With hybrid DFT (HSE06), we obtain for BaCu (R-3m, No. 166) a density of electronic states g(E) within roughly 0.2 eV on either side of the Fermi level of 0.545 states/eV per atom.
With rSCAN, we obtain for C2GeTa4Zn (P-6m2, No. 187) a density of electronic states g(E) within roughly 0.2 eV on either side of the Fermi level of 0.391 states/eV per atom.
With AM05, we obtain for HfSc2Te4 (Cmmm, No. 65) a density of electronic states g(E) within roughly 0.2 eV on either side of the Fermi level of 0.602 states/eV per atom.
With r²SCAN+SOC, we obtain for GeInY2 (Amm2, No. 38) a density of electronic states g(E) within roughly 0.2 eV on either side of the Fermi level of 0.626 states/eV per atom and a Fermi velocity averaged over the Fermi surface of 3.799 10⁵ m/s.
Calculations on FeIn2Si (P63/mmc) with DFT (PBEsol) yield a density of electronic states g(E) within roughly 0.2 eV on either side of the Fermi level of 0.568 states/eV per atom, a spin polarisation in the vicinity of the Fermi level of 42.60 %, an arithmetic mean of the Voigt and Reuss shear moduli of 22.29 GPa, a Hill-averaged Young's modulus of 60.55 GPa, an elastic stiffness c11 of 173.8 GPa and an elastic stiffness c12 of 97.03 GPa.
Calculations on Cu3Mg5 (Cmmm, No. 65) (at the lattice parameters of Mg5Au3) with DFT (r2SCAN) yield a density of electronic states g(E) within roughly 0.2 eV on either side of the Fermi level of 0.295 states/eV per atom.
Calculations on CaInPdRu (F-43m, No. 216) with DFT (PBEsol) yield a density of electronic states g(E) within roughly 0.2 eV on either side of the Fermi level of 0.650 states/eV per atom, a Fermi velocity averaged over the Fermi surface of 4.020 10⁵ m/s, an arithmetic mean of the Voigt and Reuss shear moduli of 47.79 GPa, a Hill-averaged Young's modulus of 126.0 GPa, an elastic stiffness c11 of 159.4 GPa and an elastic stiffness c12 of 93.19 GPa.
With r²SCAN+SOC, we obtain for P2Ru2Y (I4/mmm, No. 139) a density of electronic states g(E) within roughly 0.2 eV on either side of the Fermi level of 0.357 states/eV per atom.
With hybrid DFT (HSE06), we obtain for BaMnP (P4/nmm) (remark: doubtful: it relaxed to a cell whose proportions differ from the given one's by over 8%) a density of electronic states g(E) within roughly 0.2 eV on either side of the Fermi level of 0.195 states/eV per atom, a spin polarisation in the vicinity of the Fermi level of -61.16 %, an arithmetic mean of the Voigt and Reuss shear moduli of 16.94 GPa, a Hill-averaged Young's modulus of 42.06 GPa, an elastic stiffness c11 of 92.69 GPa and an elastic stiffness c12 of 15.04 GPa.
Calculations on Co4NbNi (F-43m, No. 216) (at the lattice parameters of NbRhCo4) with hybrid DFT (HSE06) yield a density of electronic states g(E) within roughly 0.2 eV on either side of the Fermi level of 0.699 states/eV per atom, a spin polarisation in the vicinity of the Fermi level of -54.86 % and a highest spin moment of any atom of 2.140 μB.
Calculations on D019 SnTi3 with hybrid DFT (HSE06) yield a density of electronic states g(E) within roughly 0.2 eV on either side of the Fermi level of 0.792 states/eV per atom.
Calculations on tantalum trialuminide (P4/mmm, No. 123) with r²SCAN+SOC (remark: doubtful) yield a density of electronic states g(E) within roughly 0.2 eV on either side of the Fermi level of 0.368 states/eV per atom.
With DFT (LDA), we obtain for AsLaSc (P4/nmm, No. 129) (at the lattice parameters of SrScAs) a density of electronic states g(E) within roughly 0.2 eV on either side of the Fermi level of 1.389 states/eV per atom.
With DFT (r2SCAN), we obtain for Hf4W (I4/m, No. 87) a density of electronic states g(E) within roughly 0.2 eV on either side of the Fermi level of 1.162 states/eV per atom.
With MGGAC, we obtain for ruthenium aluminide (I41/amd, No. 141) a density of electronic states g(E) within roughly 0.2 eV on either side of the Fermi level of 0.801 states/eV per atom and a Fermi velocity averaged over the Fermi surface of 3.342 10⁵ m/s.
With optB88-vdW, we obtain for Al2W3 (P4/mbm, No. 127) (at the lattice parameters of Ta3Al2) a density of electronic states g(E) within roughly 0.2 eV on either side of the Fermi level of 0.775 states/eV per atom.